rutile TiO2 with 1 Ti replaced by In and 1 O by F in a supercell of 16 formula units, clamped single-domain crystal at 0 K, lowest-energy atomic arrangement found, optimized at zero stress, space group Cm, referred to ideal rutile axes a ≤ b / r2SCAN+rVV10 with PBEsol's Born charges and ε∞ (remark: this method missed its lab check; a very soft mode makes the permittivity uncertain along one axis; functionals disagree on how polar it is; the cell is polar, so this may be a frozen ferroelectric's response; undoped rutile TiO2 comes out much too soft) / lowest principal static permittivity 199 / middle principal static permittivity 286 / highest principal static permittivity 660
β-Si3N4(10-10) with 4.5 NH2 and 4.5 NH per nm², etch step (*N)3Si(NH2) + HF(g) + H2O(g) → (*N)3SiF + H2O(g) + NH3(g) (HF replacing NH2, with H2O as the proton's relay), 1.32 nm² cell / HSE06-D3(BJ)//r2SCAN+rVV10 (remark: r2SCAN+rVV10 missed its lab check on barriers; a proton is already shared or passed in the adsorbed state) / activation barrier (from the adsorbed state) 0.95 eV
Si dangling bond back-bonded to three Si atoms near the Al2O3/Si(001) interface, 0.5 Å into the Si from interface 2, the lower (001) face of Si against Al2O3, total charge 0, reaction: Si-F + H2O → Si-OH + HF / DFT (r2SCAN) (remark: one path at one site in one model; not checked against measurements) / forward barrier 1.36 eV / reverse barrier 1.00 eV / reaction energy (final less initial state) 0.36 eV
gas-phase dissociative ionization e⁻ + SnCl(NMe2)2 → SnCl(NMe2) + NMe2⁺ (rearranged) + 2 e⁻ / r2SCAN-D4//ωB97X-D3(BJ) (remark: not checked against measurements) / thermochemical threshold energy at 0 K 6.73 eV
hydroxylated monoclinic HfO2(001), with 7.6 bridging OH per nm², then modified (added HCl: 7.6 per nm²), recoil ejection of HCl from the surface, 1.06 nm² cell at 0 K, HCl (no covalent bonds to the surface, Cl highest) kicked as a whole along the outward normal / r2SCAN molecular dynamics (remark: not checked against measurements) / outward kinetic energy left to the HCl once it has escaped (estimated after a recoil of 0.3624 eV) 0.01 eV / outward kinetic energy left to the HCl once it has escaped (estimated after a recoil of 0.5152 eV) 0.16 eV / outward kinetic energy left to the HCl once it has escaped (estimated after a recoil of 0.8586 eV) 0.50 eV
zinc-blende gallium arsenide, complex formed by a tin atom occupying a gallium lattice site and a copper atom occupying a gallium lattice site, charge -1, atom: Sn with 4 As at 2.58 to 2.61 Å, part of the defect / PBEsol ΔSCF on r2SCAN geometries (remark: such values missed their lab check, which had only other elements; one k-point can split like atoms by about 0.3 eV) / core-level Sn 3d binding-energy shift (relative to Sn on Ga's site at charge +1) -0.56 eV
Ta-terminated (0001) face of θ-TaN, ordered monolayer of the amine C10H6F17N (R-NH2 → RNH2*, R = 1H,1H,2H,2H-perfluorodecyl), 2.69 molecules per square nanometre, with 1 in the computational cell / rev-vdW-DF2 / number of gauche bonds in the tails 0 per cell / mean number of bonds to the surface 1 per molecule / bond length from the molecule's N to the surface's Ta 2.34 Å
4H-silicon carbide, complex formed by a carbon self-interstitial and a scandium atom occupying a silicon lattice site, 4H polytype, charge -2, spin 1/2, on the quasi-cubic site of Si, about Cs symmetry, nucleus: Si with 4 C at 1.86 to 1.89 Å, 4.41 Å from the atom with the most spin, mean of 2 alike / PBEsol on HSE06 geometries / net spin on the atom (in its Voronoi cell) 0.010 electrons
regular near-interfacial C-C bond in SiO2-on-4H-SiC model 4 (polar basal planes), 1.1 Å into the 4H-SiC from interface 1, the Si face, (0001), of 4H-SiC against SiO2, total charge 0, reaction: C-C + H2O → C-OH + H-C / HISS (remark: one path at one site in one model; not checked against measurements) / energy of the transition state relative to the neutral site alone and H2O in the gas 3.65 eV / energy of the final state relative to the neutral site alone and H2O in the gas 1.24 eV
clean rutile SnO2(110), band of the Sn-O stretch of O bonded to Mo and two Sn (3 modes per cell) at the reacting site after the step MoO2Cl2 → MoO2Cl* + Cl*, 1.3 nm² supercell / DFT (PBEsol) (remark: not checked against measurements; the product may have lower forms; less sure, as it couples to atoms that were held; rough, from few k-points) / infrared intensity (per cell, summed over both in-plane directions) 1000 km/mol
hydroxylated α-Al2O3(0001) (15.3 bridging OH/nm²), band of the skeletal bend at CH bonded to two C and Ru (2 modes per cell) at the reacting site after the step Ru(chd)(CO)3 → Ru(chd)(CO)2* + CO (chd = 1,3-cyclohexadiene), 1.4 nm² supercell / DFT (PBEsol) (remark: such values missed their lab check in r2SCAN+rVV10; the product may have lower forms) / harmonic wavenumber (intensity-weighted mean) 587 cm-1
dimerized Si0.5Ge0.5(100)-(2×1) with all dimer atoms singly capped by chlorine, etch step Cl2(g) → Cl (held as an anion, near the surface but with no covalent bond to it) + Cl (on a further Ge and a further Si), with the surface's Ge-Si parted (the first reaction of Cl2 near the Si-Ge back bond of (*Ge)2(*GeCl)SiCl), near the site: one Ge that starts bonded to Si at 2.38, Ge at 2.44, Ge at 2.44 and Ge at 2.45 Å, 1.22 nm² cell / rev-vdW-DF2//r2SCAN+rVV10 (remark: r2SCAN+rVV10 missed its lab check on barriers; another bond may react more easily; one random arrangement of the alloy) / activation barrier (from the adsorbed state) 0.41 eV / transition-state energy (relative to the separated reactants) 0.20 eV / reverse barrier 0.54 eV / overall barrier (largest rise from any state to a later one) 0.41 eV